Compound	Symmetry	System	Functional	Remark	Result
10^18.85 cm⁻³ Be-doped GaAs from growth at 900 °C and anion share 0.5	-	-	HSE (33% exact exchange) defect energies in mass action	-	decimal logarithm of the hole number density per cubic centimetre 18.85; common logarithm of the compensating charge per cubic centimetre 13.8; log₁₀ of the solubility C_sol in cm⁻³ 20.14; chemical-potential supersaturation -0.619 eV
BaV2As2	I4/mmm, #139	(001) slab	DFT (r2SCAN)	-	surface energy per unit area 0.7 J/m2
TaVO5	P21/c	-	r2SCAN+rVV10	-	ρ 4.67 g/cc; formation energy with respect to competing phases -16 meV/atom; cohesive energy of the solid 6.77 eV atom⁻¹
YbPtGe	Pnma	-	r2SCAN+rVV10	-	average volume per atom 19 Å³/atom
YPd	Cmcm, #63	-	DFT (r2SCAN)	-	total magnetic moment per atom 0.0 μB/atom
La3YSb2	P-4m2, #115	(001) slab	r2SCAN+rVV10	-	surface energy per unit area 0.8 J/m2
SrAl2O4	Pnma	-	DFT (r2SCAN)	-	ρ 4.80 g/cc; formation energy with respect to competing phases 162 meV/atom; cohesive energy of the solid 6.07 eV atom⁻¹
beryllium-doped GaSb with a dopant concentration of 10^19.75 cm⁻³, annealed at 550 °C after growth at 700 °C, an anion share of 0.9 and a hydrogen partial pressure of 10^−0.5 bar	-	-	VASP (PBEsol with hybrid band edges)	in holes, at the solubility limit	base-10 logarithm of the doping limit per cm³ 20.09
Nb2Ni3Pt10	C2/m, #12	-	DFT (PBE)	-	E_f -0.3 eV atom⁻¹
Na9(N3)Cl8	C2/m, #12	-	DFT (r2SCAN)	-	theoretical smallest direct band-gap energy Eg,dir 5.05 eV
TaOI2	C2/m, #12	-	hybrid DFT (HSE06)	-	theoretical smallest direct band-gap energy Eg,dir 1.86 eV
Au Σ5(310) with Hf	-	-	VASP (PBEsol)	-	EGB 0.285 J/m2; work of separation W_sep 2.08 J/m2; energy of segregation of the least tightly bound solute -0.421 eV; grain boundary expansion 1.12 Å
PbMg2I6	P-31m, #162	(0001) slab	r2SCAN+rVV10	-	surface energy per unit area 0.1 J/m2
cubic perovskite RbPaO3	-	-	hybrid DFT (HSE06)	-	theoretical band gap Eg 5.0 eV
RaSeS	Fmmm, #69	(011) slab, another termination	r2SCAN+rVV10	-	surface energy per unit area 0.6 J/m2
BaLa3SnSb	P4/nmm, #129	-	DFT (PBE)	-	average volume per atom 36 Å³/atom
Gd2C2I	C2/m	-	DFT (r2SCAN)	-	largest atomic magnetic moment 6.90 Bohr magnetons; magnetic polarization J 0.00 T; modulus of the electron spin polarization P(EF) 0.0 %; FM stabilisation energy against the most favourable competing order -12 meV per magnetic atom
fourfold-coordinated Cl adjacent to Ti and Si in Y2O3 at Δμ(O) = −4 eV	-	-	hybrid DFT (HSE06)	Fermi level 2 eV below the conduction edge	ΔEf 1.91 eV
ZnAl2Rh2O7	R3m, #160	-	TASK	-	theoretical band gap Eg 2.1 eV
rocksalt indium(II) selenide	Fm-3m, #225	(111) slab, another termination	DFT (r2SCAN)	-	surface energy per unit area 0.1 J/m2
SrZnH4	I41/a, #88	-	DFT (r2SCAN)	-	total magnetic moment per atom 0.0 μB/atom
LiB2PS2	I-4m2, #119	Be_B	the study of a defect (r2SCAN+rVV10, against HSE06's band edges)	-	defect formation energy at mid-gap under the most favorable growth conditions 0.80 eV
TiNiAl5	P4/mmm, #123	-	DFT (r2SCAN)	-	average volume per atom 15 Å³/atom
BiO(IO3)	Pca21	(010) surface	r2SCAN+rVV10	-	electron affinity (semilocal DFT) 3.19 eV; semilocal IP 6.08 eV